Calculations on thermal MoSi2 ALD on Si-terminated hexagonal MoSi2(10-11) using a MoBr4/SiH3CH3 pulse sequence (doses: 10 Pa for 2 s then 100 Pa for 10 s, with 5 s purges) with a mean-field microkinetic model on optB88-vdW//rev-vdW-DF2 (worse than guessing on published processes) (remark: this model missed its lab check; growth from the precursor alone may be false; some by-products' volatility is assumed; saturation is unsure, as dense layers rebuild the surface; self-limited growth, off the film's composition, with solid C favoured; the amount may depend on the film's assumed reach) yield a net Mo gain per ALD cycle at a substrate temperature of 400 °C of 7.2 atoms/nm² and a net Si gain per ALD cycle at a substrate temperature of 400 °C of 2.2 atoms/nm².